1. zinc-blende AlN, temperature: 300: r2SCAN r2SCAN-BTE phonon thermal conductivity at room temperature, maximised over all directions 312.84 W m-1 K-1, isotopically pure average lattice thermal conductivity at room temperature (r2SCAN, BTE) 313.17 W m-1 K-1, relative weight of four-phonon processes in the scattering of heat-conducting phonons at room temperature (r2SCAN Boltzmann transport) 2.0 %, phonon MFP at 50% of cumulative κL at room temperature from the Boltzmann transport equation with r2SCAN 170.1 nm, lattice thermal conductivity along the a axis at room temperature from the Boltzmann transport equation with r2SCAN 312.84 W m-1 K-1, component of the lattice thermal conductivity tensor along b at room temperature (DFT-r2SCAN, BTE) 312.84 W m-1 K-1; vs experimental value: AlN (P63mc): thermal conductivity = 170 W/(m K) (packaging material)
2. Mn2LaNTe2 (space group Pmmn): r2SCAN computed Eg 1.44 eV
3. Pt2IrLaSi (space group P4mm): r2SCAN r2SCAN square-wire resistivity ρ (w = 8 nm, T = 300 K) 36.4 μΩ cm
4. Sc6YSe8 (space group Immm): r2SCAN lowest of the three principal plasma energies 4.04 eV, second-largest principal plasma energy ħω_p as a fraction of the largest 0.99, fraction of incident solar radiation absorbed by a flat surface 53 %, daylight transmittance at a film thickness of 10 nm 87 %, plasmonic figure of merit −ε′/ε″ at 633 nm 0.00, power reflection coefficient at 633 nm 12 %
5. MgTiB2O6 (space group R-3): r2SCAN mean atomic volume 9.1 Å3/atom
6. Al2Ga2InSb5 (space group C2): r2SCAN+rVV10 heat of formation -0.21 eV atom⁻¹
7. LaSr7Si16 (space group P6/mmm): r2SCAN+rVV10 lowest of the three principal plasma energies 2.42 eV, second-largest principal plasma energy ħω_p as a fraction of the largest 1, fraction of incident solar radiation absorbed by a flat surface 36 %, daylight transmittance at a film thickness of 10 nm 63 %, plasmonic figure of merit −ε′/ε″ at 633 nm 1.87, power reflection coefficient at 633 nm 67 %
8. AgGa2Si2As5 (space group C2), temperature: 300, grain: 50: Boltzmann equation in PET-MAD, on a structure that the potential relaxed and DFT didn't direction-averaged κL for 50 nm grains at room temperature from the phonon BTE with an MLIP 2.17 W m-1 K-1
9. Ge4Mo3N9 (space group P63/mmc): r2SCAN net spin moment 0.00 Bohr magnetons per atom
10. WMgCaBaN4 (space group P-1): r2SCAN lattice thermal conductivity along the a axis at room temperature from the Boltzmann transport equation with r2SCAN 5.38 W m-1 K-1, component of the lattice thermal conductivity tensor along b at room temperature (DFT-r2SCAN, BTE) 4.70 W m-1 K-1, r2SCAN BTE lattice thermal conductivity along c at room temperature 3.24 W m-1 K-1, phonon MFP at 50% of cumulative κL at room temperature from the Boltzmann transport equation with r2SCAN 39.3 nm, isotopically pure average lattice thermal conductivity at room temperature (r2SCAN, BTE) 4.39 W m-1 K-1, relative weight of four-phonon processes in the scattering of heat-conducting phonons at room temperature (r2SCAN Boltzmann transport) 6.1 %
11. W4IrAl2 (space group I4/mmm), gap: HSE06, wavelength: 365, period: 100, width: 30, height: 150: r2SCAN, with independent particles film refractive index at 365 nm 3.02, thin-film extinction coefficient (k) at λ = 365 nm 3.13
12. AlCd2CuTe4 (space group I-42m): r2SCAN net spin moment 0.00 Bohr magnetons per atom
13. PbGeF6 (space group R-3): r2SCAN net spin moment 0.00 Bohr magnetons per atom
14. rock-salt PbS: HSE06+D3 net spin moment 0.00 Bohr magnetons per atom
15. CdMg3Ba2As4 (space group C222), carriers: both: HSE06 minimum same-k energy spacing between the topmost valence band and the next near the valence band maximum in HSE06 0.49 eV, directional contrast between electrons and holes in HSE06 40.5, heavier-carrier mean m* from HSE06 0.43 m_0
16. RuBa4O6 (space group R-3c): HSE06 computed direct band gap 1.88 eV
17. AgGeSbS3 (space group P21/c): MPB, on r2SCAN with the gap of HSE06 minimum pitch between two waveguides at 1550 nm 1158 nm
18. CuAlSi2As4 (space group P-42c), (211) surface: r2SCAN γ_surf 0.88 J m-2
19. Au3BS3 (space group P-3m1): r2SCAN+rVV10 mass density 6.40 g/cm³, energy relative to competing phases 127 meV atom⁻¹, cohesion energy 3.94 eV atom⁻¹
20. Mg2TeS (space group Pna21): r2SCAN+rVV10 compression modulus 49 GPa
21. ZnCaNI (space group Pbca): r2SCAN+rVV10 compression modulus 43 GPa
22. Zn2Ag6Si (space group Imm2): r2SCAN fully quasi-harmonic mean linear thermal expansivity at room temperature computed with r2SCAN 25.9 ppm/°C, fraction of the positive contribution to thermal expansion canceled by modes with negative Grüneisen parameters at room temperature (r2SCAN) 3 %, mean linear CTE mismatch with 21 × 10⁻⁶/K at room temperature (r2SCAN) 0.2 ppm/°C
23. Mo2CuO7 (space group C2): r2SCAN mean atomic volume 13.6 Å3/atom
24. Rh3Fe2LiO8 (space group P4332), temperature: 300, grain: 50: Boltzmann equation in r2SCAN+U (remark: without scattering by spins) average lattice thermal conductivity at room temperature from the Boltzmann transport equation with r2SCAN+U 23.87 W m-1 K-1, lattice thermal conductivity along the least conductive direction at room temperature (BTE, r2SCAN+U) 23.87 W m-1 K-1, lattice thermal conductivity anisotropy κ_max/κ_min at room temperature (r2SCAN+U, BTE) 1.00, mean phonon thermal conductivity κph at room temperature and 50 nm grain size calculated using r2SCAN with a Hubbard U correction 5.6 W m-1 K-1
25. GaSiPN4 (space group R3): r2SCAN compression modulus 234 GPa
26. Pt5Si3 (space group Fmmm): r2SCAN mean atomic volume 15.7 Å3/atom
27. FeMnNS (space group Pna21): r2SCAN compression modulus 95 GPa
28. PtCoP4 (space group P21/c), (001) surface, treated as non-magnetic: r2SCAN γ_surf 1.25 J m-2
29. In4Sc2Na3K3O12 (space group C2/m): HSE06 computed Eg 4.19 eV
30. Pt2LaSr7 (space group R-3m): r2SCAN (remark: with spin-orbit coupling) energy relative to competing phases 54 meV atom⁻¹
31. Cr2AlGa2La3O12 (space group I41/acd): r2SCAN maximum local magnetic moment 2.45 μ_B, saturation magnetization 0.00 T, magnetic energy difference ΔE = E_other − EFM (lowest-energy other order) -1 meV per magnetic atom
32. Fe2BaGe2 (space group I4/mmm), double counting: fixed, bands: r2scan, kelvin: 600, wavelength: 5000: r2SCAN+DMFT at 600 K with a fixed double counting, paramagnetic, from the conductivity under 0.5 eV DMFT plasma frequency from the optical conductivity below 0.5 eV 2.64 eV